DFT results

Calculations on a neutral missing W atom (site 1 of 3) in VW₃Se₈ in Pmm2 (relative to the pure elements, supercell of 24 atoms) with r2SCAN+D3(BJ) yield a defect formation energy of 3.68 eV.
With PET-OMat-S+D3(BJ) (machine-learned potential), we obtain for a neutral Sr vacancy in SrBiAsO5 in P-1 (32-atom cell, from the pure elements) a defect formation energy of 10.36 eV.
With MS0, we obtain for a neutral missing Al atom (next to 3 Al and 7 Mg) in BaMg₇Al₅ in Cm (relative to the pure elements, supercell of 26 atoms) (remark: doubtful: it includes the strain energy of another functional's geometry) a defect formation energy of 0.61 eV.
With DFT-LDA, we obtain for a neutral missing La atom (15-fold site) in Mg₃La₄Co₂ in P2/m (relative to the pure elements, supercell of 36 atoms) (remark: doubtful: it includes the strain energy of another functional's geometry) a defect formation energy of 2.63 eV.
Calculations on a neutral Sc vacancy (next to 1 In, 7 Pd and 6 Sc) in Sc6Pd5In in C2/m (24-atom cell, from the pure elements) with r2SCAN meta-GGA yield a defect formation energy of 1.61 eV.
Calculations on a neutral Se vacancy (site 5 of 6) in a sheet of TiSnSSe3 (36-atom cell, from the pure elements) with r2SCAN+rVV10 (remark: doubtful: it includes the strain energy of another functional's geometry) yield a defect formation energy of 0.64 eV.
With vdW-DF2, we obtain for a neutral missing La atom in LaNiGeN in P4/nmm (relative to the pure elements, supercell of 32 atoms) (remark: doubtful: it includes the strain energy of another functional's geometry) a defect formation energy of 3.57 eV.
Calculations on a neutral Hf interstitial in HfZrInAl in P4mm (32-atom cell, from the pure elements) with HSE06 hybrid DFT (remark: doubtful: it includes the strain energy of another functional's geometry) yield a defect formation energy of 4.69 eV.
With DFT (PBEsol), we obtain for a neutral missing Ge atom in BaAlGe in P6₃/mmc (relative to the pure elements, supercell of 48 atoms) a defect formation energy of 2.43 eV.
Calculations on a neutral missing Cu atom in InAuCuBi in P3m1 (relative to the pure elements, supercell of 36 atoms) with HSE06 hybrid DFT (remark: doubtful: it includes the strain energy of another functional's geometry) yield a defect formation energy of 0.22 eV.
Calculations on a neutral Si vacancy (site 1 of 7) in Ge9Si7 in Cm (48-atom cell, Si-rich) with rSCAN (remark: doubtful: it includes the strain energy of another functional's geometry) yield a defect formation energy of 3.09 eV.
Calculations on a neutral B interstitial in LaRhNiSnAs in P4/nmm (30-atom cell, from the pure elements) with HSE06 hybrid DFT (remark: doubtful: it includes the strain energy of another functional's geometry) yield a defect formation energy of 1.35 eV.
With PET-OMat-S (machine-learned potential), we obtain for a neutral missing Ga atom (site 1 of 4) in Ga₄BAs₅ in R3m (relative to the pure elements, supercell of 40 atoms) a defect formation energy of 2.36 eV.
Calculations on a neutral missing Se atom (site 1 of 3) in Pb₆Se₅Te in C2/m (relative to the pure elements, supercell of 36 atoms) with rVV10 (remark: doubtful: it includes the strain energy of another functional's geometry) yield a defect formation energy of 2.21 eV.
With MACE-MPA-0 (machine-learned potential), we obtain for neutral O in an interstitial position in In₅Al₃As₄Sb₄ in R3m (relative to the pure elements, supercell of 48 atoms) a defect formation energy of -0.99 eV.
Calculations on a neutral missing Sr atom in SrMoNiP₂ in I-4m2 (relative to the pure elements, supercell of 25 atoms) with HSE06 hybrid DFT (remark: doubtful: it includes the strain energy of another functional's geometry) yield a defect formation energy of 2.85 eV.
With optPBE-vdW, we obtain for neutral Au on the Ti site in TiPd₄Au₃ in I4/mmm (relative to the pure elements, supercell of 32 atoms) (remark: doubtful: it includes the strain energy of another functional's geometry) a defect formation energy of 1.82 eV.
With r2SCAN meta-GGA, we obtain for a neutral missing In atom in Y₃Cu₂In₃ in P31m (relative to the pure elements, supercell of 24 atoms) a defect formation energy of 2.00 eV.
Calculations on a neutral missing Sc atom (site 2 of 3) in Sc₅TiAs₆ in C2/m (relative to the pure elements, supercell of 36 atoms) with r2SCAN meta-GGA (remark: doubtful) yield a defect formation energy of 4.49 eV.
With DFT-LDA, we obtain for a neutral missing Ta atom (site 3 of 5) in Ta₁₁Nb in C2/m (Ta-rich environment, 36 atoms per supercell) (remark: doubtful: it includes the strain energy of another functional's geometry) a defect formation energy of 3.96 eV.
Calculations on neutral Pd on the As site in BaLaPd₂As₂ in P-3m1 (relative to the pure elements, supercell of 24 atoms) with DFT (PBEsol) yield a defect formation energy of 2.14 eV.
With DFT-LDA, we obtain for neutral interstitial Na in sodium hexafluorozirconate in P-31m (relative to the pure elements, supercell of 27 atoms) (remark: doubtful: it includes the strain energy of another functional's geometry) a defect formation energy of 0.69 eV.
With HSE06 hybrid DFT, we obtain for a neutral Ta-on-Cu antisite in Ta4CuGa in P4/mcc (24-atom cell, from the pure elements) (remark: doubtful: it includes the strain energy of another functional's geometry) a defect formation energy of 1.50 eV.
Calculations on a neutral Ge-on-Sn antisite in SnPtGe in F-43m (24-atom cell, from the pure elements) with rSCAN (remark: doubtful: it includes the strain energy of another functional's geometry) yield a defect formation energy of 0.32 eV.